Computed values

Task: estimate the HSE06 result for V_N defect in the interface region of Si₂N₂O on Si(001) (within a-Si₂N₂O, 4.3 Å beyond interface 1, first shell of 3 Si) (remark: one site in one model; shallow levels aren't counted).
Answer: preferred charge state for a Fermi level at the Si valence-band edge 1 e and q(EF = EC), Si -1 e